DFT results

1. La3B2 in Cmmm: DFT (r2SCAN) volume 24.9 Å³/atom
2. Ca4HfAs4 in C2/c, monoclinic: r²SCAN+rVV10 energy of formation -1.36 eV/atom
3. PdGaS3 in Pnma, orthorhombic: r²SCAN+rVV10 net moment 0.00 μB/atom
4. Ag5SbPON in P1, triclinic: r²SCAN+rVV10 net moment 0.00 μB/atom
5. CsV2Se2 in I4/mmm: r²SCAN+rVV10 density 5.63 g/cm³, energy above competing phases 65 meV/atom, cohesive energy 4.18 eV/atom, states at Fermi level 0.18 per eV per atom
6. Rb2LiNbO4 in Cmc21: DFT (r2SCAN) net moment 0.00 μB/atom
7. CuSc2O3(TeO3) in P21/c, monoclinic: DFT (r2SCAN) energy of formation -2.35 eV/atom
8. Ba2In2SnN4 in C2/m, monoclinic: DFT (r2SCAN) net moment 0.00 μB/atom
9. Fe2UO6 in P-31m: r²SCAN+U volume 11.5 Å³/atom
10. K4TiSiF12 in P-3m1, trigonal: DFT (r2SCAN) bulk modulus 35 GPa
11. MgTa2Mn in P4/nmm, tetragonal: DFT (r2SCAN) (remark: the magnetic order is undecided) net moment 0.00 μB/atom
12. Co7Ir in Fm-3m, cubic: DFT (r2SCAN) bulk modulus 212 GPa
13. SrPtAl(10-12) surface in P-6m2, hexagonal: DFT (r2SCAN) surface energy 0.81 J/m2
14. BiSb2S5 in C2/m: r²SCAN+rVV10 volume 26.0 Å³/atom
15. Li6NI3(111) surface in Fm-3m, cubic: DFT (r2SCAN) ionization energy 5.10 eV
16. A15 Nb3Al in Pm-3n: DFT (r2SCAN) shear modulus 32 GPa, Young's modulus 90 GPa
17. V2W5Si8 in Cmme, orthorhombic, spin polarisation off: DFT (r2SCAN) density 9.90 g/cm³, cohesive energy 5.90 eV/atom, states at Fermi level 0.444 per eV per atom
18. Fe2NbSn in Fm-3m, cubic: DFT-PBEsol energy of formation -0.13 eV/atom
19. Au2RuMoO6 in Cmmm, orthorhombic: DFT (r2SCAN) density 9.49 g/cm³, energy above competing phases 244 meV/atom, cohesive energy 4.55 eV/atom, states at Fermi level 0.14 per eV per atom
20. LaTh3Cr8Si8 in P4/mmm, tetragonal: DFT-PBEsol density 7.24 g/cm³, energy above competing phases 97 meV/atom, states at Fermi level 0.46 per eV per atom
21. CsMn2SbBr2 in P63/mmc, hexagonal: DFT (r2SCAN) volume 34.4 Å³/atom
22. IrTaO5 in P21/c, monoclinic: r²SCAN+rVV10 volume 11.3 Å³/atom
23. Ni2NbSi in Pmn21: DFT (r2SCAN) volume 12.6 Å³/atom
24. LiCr3N4 in P63/mmc, no spin: DFT (r2SCAN) bulk modulus 254 GPa
25. Bi2PdHfSe6 in P21, monoclinic: r²SCAN+rVV10 net moment 0.00 μB/atom
26. OsN2 in R-3, rhombohedral: DFT (r2SCAN) largest atomic moment 0.84 μB, magnetisation 0.00 T, size of the spin polarisation at Fermi level 0.00 %, lead of parallel spins over the best other order -20 meV per magnetic atom
27. Ti3O5 in C2/c, monoclinic: r²SCAN+U density 3.57 g/cm³, energy above competing phases 102 meV/atom; vs observed: Ti3O5 (C2/m): density = 4.21 g/cm³ (298 K)
28. Fe3NS2 in Cmc21, orthorhombic: DFT (r2SCAN) bulk modulus 91 GPa
29. MgNi10Fe14O32 in C2/m: DFT (r2SCAN) shear modulus 77 GPa, Young's modulus 205 GPa
30. MnV2O5 in C2/c, monoclinic: hybrid DFT (HSE06) mean altermagnetic splitting in HSE06 0.067 eV
31. La4SbO4I in P-1, triclinic: r²SCAN+D4 volume 22.6 Å³/atom
32. Zr18Nb5Mo3Co2 in P-6m2, hexagonal: DFT (r2SCAN) net moment 0.00 μB/atom